Simulation summary

PBE run on Rb₂CrS₄ (space group C2/m) finished: calculated band gap = 0.83 eV
HSE06 run on LiH₂PO₄ (lithium dihydrogen phosphate) (space group C2) finished: calculated band gap = 7.51 eV
HSE06 run on Tl₄TaS₄I (space group P6₃) finished: calculated band gap = 2.60 eV
HSE06 run on Ag2PdCl6 (space group P-31m) finished: calculated band gap = 0.98 eV